Calculated properties

We ran hybrid DFT (HSE06) on VCrO2 (space group R-3m, #166) (UUD spin structure) and found that its calculated band-gap energy is 0.00 eV.
When LiBaYICl5 (space group P1) (on the lattice of LiBaBiICl5) is calculated with SCAN, the calculated band-gap energy is 4.47 eV.
We ran PBE0 on SnSiO4 (space group Cmmm, #65) and found that its calculated band-gap energy is 4.48 eV.
We ran HSE06+D3(BJ) on C17H22B10 (space group P-1, #2) and found that its calculated band-gap energy is 2.66 eV.
When ZnO (+2.4% equibiaxial strain in (10-10)) is calculated with DFT-PBEsol, the calculated band-gap energy is 0.60 eV. In experiments on unstrained ZnO (P63mc), the band gap is 3.2 eV (bulk).
When Ga4As3Sb (space group P-43m, #215) is calculated with SCAN0 (remark: doubtful: the cell isn't fully relaxed), the calculated band-gap energy is 1.51 eV. Experiment gives GaAs0.75Sb0.25 (alloy, F-43m) a band gap of 1.08 eV (film, 300 K, photoemission).
We ran vdW-DF2 on In2TeSe (space group P63mc) and found that its calculated band-gap energy is 0.23 eV.
When Nb4MoGa (space group P4/mcc, #124) is calculated with hybrid DFT (HSE06), the calculated band-gap energy is 0.00 eV.